1. InAl3As4 (P3m1), (11-20) surface, 6.1 Å film: r2SCAN calculated band gap E_g 1.29 eV